When Al6Yb2SrBa6O18 (Pnnm, orthorhombic) is calculated with r²SCAN, the thermal-conductivity-weighted median phonon mean free path at 600 K from r2SCAN BTE calculations is 13.8 nm and the four-phonon scattering rate of heat-carrying phonons normalized to their total rate at 600 K (Boltzmann equation, r2SCAN functional) is 14.0 %.